First-principles data

In the lab, Ni2P (P-62m) shows a density of 7.33 g/cm³ (300 K). DFT (r2SCAN) gives transjordanite (Ni<sub>2</sub>P) a density of 7.55 g/cm3, an E<sub>compound</sub> − E<sub>competing</sub> phases of 34 meV/atom, a cohesive energy E<sub>c</sub> of 4.71 eV per atom and a DOS at E<sub>F</sub> of 0.64 per eV per atom.
DFT (r2SCAN) predicts that hexagonal YZrAs<sub>2</sub> (P6<sub>3</sub>/mmc, #194) has a density of 6.08 g/cm3, an E<sub>compound</sub> − E<sub>competing</sub> phases of 34 meV/atom, a cohesive energy E<sub>c</sub> of 5.43 eV per atom and a DOS at E<sub>F</sub> of 0.27 per eV per atom.
DFT (r2SCAN) predicts that monoclinic BaPt<sub>3</sub>P<sub>2</sub> (C2/m, #12) has a density of 10.71 g/cm3, an E<sub>compound</sub> − E<sub>competing</sub> phases of -24 meV/atom and a cohesive energy E<sub>c</sub> of 5.25 eV per atom.
DFT (r2SCAN) gives Re4MnC3 (P-6m2) a density of 16.01 g/cm3, an E<sub>compound</sub> − E<sub>competing</sub> phases of 90 meV/atom, a cohesive energy E<sub>c</sub> of 7.02 eV per atom and a DOS at E<sub>F</sub> of 0.27 per eV per atom.
r²SCAN+rVV10 gives hexagonal RbPt<sub>2</sub>IrSe<sub>6</sub> (P6<sub>3</sub>/mcm, #193) a density of 6.62 g/cm3, an E<sub>compound</sub> − E<sub>competing</sub> phases of 0 meV/atom and a cohesive energy E<sub>c</sub> of 4.28 eV per atom.
DFT (r2SCAN) predicts that tetragonal WPt<sub>8</sub>Cu (I4/mmm, #139) has a density of 20.07 g/cm3, an E<sub>compound</sub> − E<sub>competing</sub> phases of 54 meV/atom, a cohesive energy E<sub>c</sub> of 5.90 eV per atom and a DOS at E<sub>F</sub> of 0.93 per eV per atom.
DFT (r2SCAN) predicts that tetragonal Tm<sub>2</sub>InSi<sub>2</sub> (P4/mbm, #127) has a density of 8.16 g/cm3, an E<sub>compound</sub> − E<sub>competing</sub> phases of 16 meV/atom and a DOS at E<sub>F</sub> of 0.29 per eV per atom.
DFT (r2SCAN) gives orthorhombic BeGaVO<sub>4</sub> (Pnma, #62) a density of 4.97 g/cm3, an E<sub>compound</sub> − E<sub>competing</sub> phases of 24 meV/atom and a cohesive energy E<sub>c</sub> of 5.76 eV per atom.
r²SCAN+D4 predicts that trigonal IrTe (P-3m1, #164) has a density of 11.26 g/cm3 and a DOS at E<sub>F</sub> of 0.691 per eV per atom.
DFT (r2SCAN) gives Ti2MoTc2Co (P-3m1) a density of 8.61 g/cm3, an E<sub>compound</sub> − E<sub>competing</sub> phases of 49 meV/atom, a cohesive energy E<sub>c</sub> of 5.73 eV per atom and a DOS at E<sub>F</sub> of 0.52 per eV per atom.
r²SCAN+rVV10 gives cubic perovskite BaNbO<sub>3</sub> (Pm-3m, #221) a density of 6.76 g/cm3, an E<sub>compound</sub> − E<sub>competing</sub> phases of -25 meV/atom, a cohesive energy E<sub>c</sub> of 6.70 eV per atom and a DOS at E<sub>F</sub> of 0.25 per eV per atom.
DFT (r2SCAN) gives rhombohedral CaAu<sub>3</sub>Al<sub>7</sub> (R-3c, #167) a density of 6.85 g/cm3, an E<sub>compound</sub> − E<sub>competing</sub> phases of 13 meV/atom, a cohesive energy E<sub>c</sub> of 3.90 eV per atom and a DOS at E<sub>F</sub> of 0.41 per eV per atom.